PBEsol run on CuAl2-type Ta2Ni (I4/mcm) finished: calculated electronic band gap = 0.00 eV; vs experiment: band gap 0 eV (C16, a metal, no gap)
WC run on cubic Cd1 Y1 (Pm-3m) finished: calculated electronic band gap = 0.00 eV